Ni₂VO₃(PO₄) (space group Cm) was studied in r2SCAN+U, where its heat of formation equals -2.02 eV atom⁻¹. Mg2IrGe (space group P63/mmc) was studied in r²SCAN, where its resistivity–mean free path product along the worst axis equals 107 ×10⁻¹⁶ Ω m².